Compound  Space group  Method  Electronic density of states at the Fermi level N(EF) [per eV per atom]
Ca2InGa  Fm-3m  r2SCAN  0.43
orthorhombic V12ZnGa3  #47  r2SCAN  1.02
Ti3CrRh2  P4/mmm  r2SCAN  0.64
orthorhombic Ca2Ir2ZnAl  #72  r2SCAN  0.27
Ba2ZnSn2  C2/m  r2SCAN  0.49
orthorhombic LaSc3Ga4  #51  r2SCAN  0.58
cubic Ni5AlSe8  #216  r2SCAN  0.35
CaMg4Sn2  P42/mnm  r2SCAN  0.36
rhombohedral Sn4SbP2  #166  r2SCAN+rVV10  0.26
tetragonal Sc4Co4Ge7  #139  r2SCAN  0.51
tetragonal Mn2Pt9Zn  #123  r2SCAN  0.77
La3Fe2Sn7  Cmmm  r2SCAN  0.55
MgHfNi2  Fm-3m  r2SCAN  0.63
monoclinic La2CuTe4  #11  r2SCAN+rVV10  0.11
Cu2Ag2Au5  C2/m  r2SCAN  0.27
triclinic Ti3Ta4W2  #2  r2SCAN  1.10
orthorhombic CaAu2Ga5  #71  r2SCAN  0.33
tetragonal Hf2MoAu  #123  r2SCAN  0.72
Ba3Rh6PtB2  R-3m  r2SCAN  0.47
Y6Mg5Al  Cmmm  r2SCAN  0.98
ScTiS3  C2/m  r2SCAN  0.27
monoclinic Rb5Hg2F12  #12  r2SCAN  0.20
monoclinic Mg2IrSi2  #12  r2SCAN  0.26
orthorhombic Pd5GaAl2  #55  r2SCAN  0.38
tetragonal YTaCo2  #123  r2SCAN  0.47
tetragonal YMg2Pt2  #139  r2SCAN  0.45
rhombohedral SrCoNi2  #166  r2SCAN  0.99
orthorhombic Sr3Al4  #63  r2SCAN  0.60
tetragonal Ta2NbMo  #123  r2SCAN  1.09
CaSc5Bi6  C2/m  r2SCAN+rVV10  0.19
tetragonal NbWMo2  #123  r2SCAN  0.42
orthorhombic Ca2NiAu  #38  r2SCAN  0.39